crystal; space group; method; result
MoU₃Na₄N₈; R3̄m; r2SCAN; electron mass (in the ab plane) 2.6 m_e
LaRbCs₂F₆; P2₁/c; HSE06; "calculated least direct gap 8.15 eV; calculated band gap with spin-orbit coupling 8.06 eV"